TiVO4 (space group Cmmm), (100) surface, 13.0 Å film
functional: DFT (PBE)
surface energy γ: 0.2 J m-2

VNb3(100) slab (space group No. 51), 9.6-Å-thick slab
functional: DFT (PBEsol)
surface energy γ: 2.5 J m-2

TiHfSr2O6(100) slab (space group No. 87), 11.1-Å-thick slab
functional: MACE-MPA-0 (machine-learned potential)
surface energy γ: 1.0 J m-2

stishovite (silica), (100) face, 8.4-Å-thick slab
functional: DFT-LDA
remark: doubtful: it includes the strain energy of another functional's geometry
surface energy γ: 1.8 J m-2
expt.: SiO2 (amorphous): mean surface energy = 0.26 J/m² (siloxane (Si-O-Si) surface)

TaNbRu2 (space group P4/mmm), (110) surface, 8.5 Å film
functional: DFT (PBEsol)
surface energy γ: 2.7 J m-2

Ta2HfC3(10-10) slab (space group No. 164), 5.5-Å-thick slab
functional: DFT (PBEsol)
surface energy γ: 4.1 J m-2

YTlGe (space group Cmcm), (010) surface, 20.7 Å film
functional: DFT (PBEsol)
remark: doubtful: it includes the strain energy of another functional's geometry
surface energy γ: 1.0 J m-2

TaZr(010) slab (space group No. 65), 14.3-Å-thick slab
functional: r²SCAN+D3(BJ)-ATM+SOC
surface energy γ: 1.9 J m-2